Lu2Th(CN2)5 [Pmmm], (031) surface
functional: DFT (r2SCAN)
surface energy: 0.70 J/m2

double perovskite calcium orthotellurate
functional: r2SCAN+rVV10
density: 4.46 g/cm³
energy above competing phases: -75 meV/atom
cohesive energy: 5.31 eV/atom

Ba4Cu5Nd2O14Ta [#123]
functional: DFT (r2SCAN)
formation energy: -2.39 eV/atom

ClHNY [#166], (0001) facet
functional: r2SCAN+D4
surface energy: 0.08 J/m2

BCo3Ge3Ni2 [#193]
functional: DFT (r2SCAN)
formation energy: -0.05 eV/atom

HfGa2Al [I-4m2]
functional: DFT (r2SCAN)
shear modulus: 86 GPa
Young's modulus: 207 GPa

Mg2IrGa [P63/mmc]
functional: DFT (r2SCAN)
volume: 17.4 Å³/atom

GaGe2Si15Te2 [#36]
functional: r2SCAN+D4
exfoliation energy: 14.7 meV/Å²